HgP2Sr2 (#139) | DFT-HSE06 | calculated E_g (direct): 1.749 eV
Bi2Fr2Ga2O (#12) | r2SCAN+D3(BJ)-ATM | average volume per atom: 32.9 Å3/atom